{"formula": "intermetallic MnAuHg", "sg": "I4mm", "xc": "OFR2", "volume [Å³ per atom]": 17.6}
{"formula": "KSi3P2", "sg": "C2/m", "xc": "r2SCAN+rVV10", "mean surface energy of the equilibrium shape [J/m²]": 0.67, "share of the equilibrium shape on its main form of face [%]": 50, "flatness of the equilibrium shape": 2.08, "elongation of the equilibrium shape": 1.16, "sphericity of the equilibrium shape": 0.81, "formation energy of a 5 nm particle [eV per atom]": -0.207}